Simulation summary

Formula & Space group & Method & Shear modulus [GPa] & E [GPa] \\
\hline
Sm6Ge2RuS14 & P3 & r2SCAN & 27 & 70 \\
CrTm$_2$O$_6$ & C2/c, No. 15 & r2SCAN & 27 & 77 \\
NiMn$_4$Sb$_4$ & I4/m, No. 87 & r2SCAN & 20 & 52 \\
ordered Sn$_{0.5}$Ge$_{0.5}$S$_2$ & Pban, No. 50 & r2SCAN+rVV10 & 16 & 41 \\